Y2Te3 [Fddd] | AM05 | computed minimum vertical band gap: 0.580 eV
SrCO3 (010) surface [P2_1/m], 5.1 Å thick layer | hybrid DFT (HSE06) | computed minimum vertical band gap: 5.763 eV